Calculated properties

The point defect V_Sn^{0} (12-fold site) in Sr3In8Sn3 (C2/m) (28 atoms/cell) was studied in PBEsol, where its electronic density of states near the Fermi level (within about 0.4 eV) equals 0.415 states/eV per atom.
A neutral Mo-on-Rh antisite (site 2 of 3) in Mo2Rh5Co (Amm2) (32-atom cell) was studied in HSE06, where its electronic density of states near the Fermi level (within about 0.4 eV) equals 0.443 states/eV per atom, its degree of spin polarisation around EF equals 6.71 %, its net spin magnetization integrated over the cell equals 8.171 μ_B and its largest on-site spin moment equals 2.242 μ_B.
Within r2SCAN+SOC, PtCu6 (R-3m) is found to have an electronic density of states near the Fermi level (within about 0.4 eV) of 0.303 states/eV per atom.
Ti3ZnCN (P-3m1) was studied in LDA, where its electronic density of states near the Fermi level (within about 0.4 eV) equals 0.513 states/eV per atom.
HfTaN (P4/nmm) was studied in SG4, where its electronic density of states near the Fermi level (within about 0.4 eV) equals 0.465 states/eV per atom.
Fe4RhPt (P2/m) was studied in PBEsol, where its electronic density of states near the Fermi level (within about 0.4 eV) equals 0.929 states/eV per atom, its degree of spin polarisation around EF equals -40.49 % and its largest on-site spin moment equals 2.785 μ_B.
cubic BaMoO3 was studied in r2SCAN+D3(BJ)+SOC, where its electronic density of states near the Fermi level (within about 0.4 eV) equals 0.401 states/eV per atom.
RuZnSn4 (I4/mcm) was studied in r2SCAN (remark: doubtful), where its electronic density of states near the Fermi level (within about 0.4 eV) equals 0.272 states/eV per atom.